gas-phase dissociative ionization e⁻ + AuMe2(PMe3) → AuMe2⁺ + PMe3 + 2 e⁻ by ωB97M-V//ωB97X-D3(BJ) (remark: not checked against measurements) → 0 K thermochemical limit for the reaction 8.52 eV
gas-phase dissociative ionization e⁻ + Nb(OMe) → Nb⁺ + OCH3 + 2 e⁻ by CCSD(T)//ωB97X-D3(BJ) (remark: not checked against measurements; an atom's spin-orbit lowering may be too small) → 0 K thermochemical limit for the reaction 11.08 eV
gas-phase dissociative ionization e⁻ + tmeda → (CH3)2NCH2CH2⁺ (rearranged) + NMe2 + 2 e⁻, parent molecule: tetramethylethylenediamine by ωB97M-V//ωB97X-D3(BJ) → 0 K thermochemical limit for the reaction 7.93 eV
loss of F⁻ from PbF3 on gas-phase electron attachment to leave neutral PbF2 by ωB97M-V//ωB97X-D3(BJ) (remark: not checked against measurements) → 0 K thermochemical limit for the reaction -1.89 eV
the gas-phase dissociative ionization e⁻ + Mg(O2CH) → Mg⁺ + O2CH + 2 e⁻ by r²SCAN-D4//ωB97X-D3(BJ) (remark: not checked against measurements) → 0 K thermochemical limit for the reaction 11.08 eV
gas-phase ion-pair formation e⁻ + SnMe(NH2)2 → SnMe(NH2)⁺ + NH2⁻ + e⁻ by ωB97M-V//ωB97X-D3(BJ) (remark: not checked against measurements) → 0 K thermochemical limit for the reaction 8.94 eV
the gas-phase dissociative ionization e⁻ + NiClBr → NiCl⁺ + Br + 2 e⁻ by ωB97M-V//ωB97X-D3(BJ) (remark: not checked against measurements) → 0 K thermochemical limit for the reaction 12.31 eV
the gas-phase dissociative ionization e⁻ + Ge(OH)(hfac) → Ge(OH)⁺ + hfac + 2 e⁻, hfac: hexafluoroacetylacetonato by PBE0-D3(BJ)//ωB97X-D3(BJ) (remark: not checked against measurements) → 0 K thermochemical limit for the reaction 11.08 eV